First-principles data

SrTiIrAl (F-43m, cubic)
functional: GGA-PBEsol
VRH shear modulus G: 11.64 GPa
Hill-averaged Young's modulus: 33.78 GPa
elastic tensor component C11: 168.9 GPa
elastic tensor component C12: 88.45 GPa
elastic tensor component C44: 3.30 GPa

Pb10SSeTe8 (C2/m, monoclinic)
functional: PET-OMat-S (machine-learned potential)
VRH shear modulus G: 18.45 GPa
Hill-averaged Young's modulus: 47.59 GPa
isotropic Poisson ratio (VRH): 0.290
longitudinal acoustic velocity (polycrystalline average): 2.828 km s⁻¹
speed of sound (shear waves, polycrystal): 1.538 km s⁻¹
Debye temperature from elastic constants: 157.5 K

Pt4Pd4Ga (I4/mmm, tetragonal), with the lattice vectors of Pt4Ni4Ga
functional: MACE-MPA-0 (machine-learned potential)
VRH shear modulus G: 104.9 GPa
Hill-averaged Young's modulus: 289.6 GPa
elastic tensor component C11: 589.6 GPa
elastic tensor component C12: 269.3 GPa
elastic tensor component C13: 362.3 GPa
elastic tensor component C33: 478.1 GPa

Nb5WC3N3 (P3m1, trigonal)
functional: PET-OMAD-S (machine-learned potential)
VRH shear modulus G: 168.2 GPa
Hill-averaged Young's modulus: 423.8 GPa
elastic tensor component C11: 501.7 GPa
elastic tensor component C12: 169.6 GPa
elastic tensor component C13: 164.9 GPa
elastic tensor component C33: 663.9 GPa